Calculated properties

Task: estimate the r²SCAN+rVV10 result for LiBaPt (space group P4/nmm).
Answer: ρ 7.80 g/cm³, energy relative to the most stable decomposition products -7 meV per atom, E_coh 3.92 eV atom⁻¹ and total density of states (TDOS) at EF 0.48 per eV per atom

Q: What does r²SCANh give for Sc11Bi12AcO36 (space group No. 1)?
A: The ρ is 7.56 g/cm³ and the energy relative to the most stable decomposition products is 43 meV per atom.

Task: estimate the r2SCAN meta-GGA result for PbO (space group P4/nmm).
Answer: ρ 8.74 g/cm³, energy relative to the most stable decomposition products -196 meV per atom and E_coh 4.08 eV atom⁻¹
Experimentally, it has a density of 9.36 g/cm³ (litharge) and a cohesive energy of 3.4214 eV per atom (red, 0 K).

Task: estimate the r²SCAN+rVV10 result for WO2F2 (space group Cmcm).
Answer: ρ 6.78 g/cm³ and E_coh 5.81 eV atom⁻¹

Task: estimate the r2SCAN meta-GGA result for Mn2TaGa (space group Fm-3m).
Answer: ρ 10.26 g/cm³, energy relative to the most stable decomposition products 63 meV per atom, E_coh 4.45 eV atom⁻¹ and total density of states (TDOS) at EF 0.68 per eV per atom

Q: What does DFT (PBEsol) give for cubic double perovskite OsCaBa2O6?
A: The ρ is 6.97 g/cm³ and the total density of states (TDOS) at EF is 0.53 per eV per atom.

Q: What does r2SCAN meta-GGA give for V3Ge2C2 (space group P63/mmc) (no spin)?
A: The ρ is 6.42 g/cm³, the E_coh is 5.68 eV atom⁻¹ and the total density of states (TDOS) at EF is 0.576 per eV per atom.

Task: estimate the DFT (PBEsol) result for Ta3AsS6 (space group No. 193).
Answer: ρ 7.33 g/cm³, energy relative to the most stable decomposition products 108 meV per atom and total density of states (TDOS) at EF 0.20 per eV per atom

Q: What does r2SCAN meta-GGA give for Cr2Sc4Mn3O12 (space group No. 141)?
A: The ρ is 4.34 g/cm³, the energy relative to the most stable decomposition products is 21 meV per atom and the E_coh is 6.15 eV atom⁻¹.

Q: What does r2SCAN meta-GGA give for Zr11Y2C12 (space group No. 147)?
A: The ρ is 6.26 g/cm³, the energy relative to the most stable decomposition products is 51 meV per atom, the E_coh is 7.37 eV atom⁻¹ and the total density of states (TDOS) at EF is 0.15 per eV per atom.

Task: estimate the r2SCAN meta-GGA result for AlVW2O10 (space group P-4).
Answer: ρ 5.59 g/cm³, energy relative to the most stable decomposition products 40 meV per atom and E_coh 6.26 eV atom⁻¹

Task: estimate the r2SCAN meta-GGA result for Ga2GeO5 (space group No. 62).
Answer: ρ 5.10 g/cm³ and E_coh 4.92 eV atom⁻¹
In the lab, Ga2GeO5 (Pnnm) shows a density of 4.98 g/cm³.

Q: What does r²SCAN+rVV10 give for Bi9Pb8Te9 (space group No. 38) (no spin)?
A: The ρ is 8.69 g/cm³, the E_coh is 2.98 eV atom⁻¹ and the total density of states (TDOS) at EF is 0.13 per eV per atom.

Task: estimate the r2SCAN meta-GGA result for RaSnO3 (space group Pm-3m).
Answer: ρ 8.93 g/cm³, energy relative to the most stable decomposition products -29 meV per atom and E_coh 5.01 eV atom⁻¹

Task: estimate the r²SCAN+D4 result for RhMoTe4 (space group C2/m).
Answer: ρ 7.83 g/cm³ and total density of states (TDOS) at EF 0.323 per eV per atom

Task: estimate the r2SCAN meta-GGA result for Al2DyLaO6 (space group No. 31).
Answer: ρ 7.09 g/cm³ and energy relative to the most stable decomposition products 26 meV per atom

Q: What does r2SCAN meta-GGA give for Sc22RbC17 (space group No. 2)?
A: The ρ is 3.40 g/cm³, the energy relative to the most stable decomposition products is 94 meV per atom, the E_coh is 6.00 eV atom⁻¹ and the total density of states (TDOS) at EF is 0.31 per eV per atom.

Task: estimate the r2SCAN meta-GGA result for Ir24CuO52 (space group No. 12).
Answer: ρ 10.58 g/cm³, energy relative to the most stable decomposition products 40 meV per atom, E_coh 5.06 eV atom⁻¹ and total density of states (TDOS) at EF 0.38 per eV per atom

Task: estimate the r2SCAN meta-GGA result for Pd7AgO12 (space group No. 10).
Answer: ρ 7.70 g/cm³ and total density of states (TDOS) at EF 0.11 per eV per atom

Task: estimate the r²SCAN+rVV10 result for Mo2ZrO8 (space group No. 163).
Answer: ρ 4.05 g/cm³, energy relative to the most stable decomposition products 29 meV per atom and E_coh 6.24 eV atom⁻¹
As measured, Mo2ZrO8 (monoclinic, C2/c) has a density of 4.771 g/cm³ (powder, X-ray density, X-ray diffraction).

Task: estimate the r²SCAN+U result for W2Ga2Cu3O12 (space group No. 201).
Answer: ρ 7.42 g/cm³ and energy relative to the most stable decomposition products 32 meV per atom

Q: What does r²SCAN+D4 give for La4SeSI4 (space group R-3m)?
A: The ρ is 5.50 g/cm³, the energy relative to the most stable decomposition products is 2 meV per atom and the total density of states (TDOS) at EF is 0.31 per eV per atom.

Q: What does r2SCAN meta-GGA give for Ba6AsH6I3 (space group No. 166)?
A: The ρ is 4.70 g/cm³, the energy relative to the most stable decomposition products is 11 meV per atom and the E_coh is 3.28 eV atom⁻¹.

Task: estimate the r2SCAN meta-GGA result for LiNaO (space group No. 62).
Answer: ρ 2.61 g/cm³, energy relative to the most stable decomposition products 39 meV per atom and E_coh 3.46 eV atom⁻¹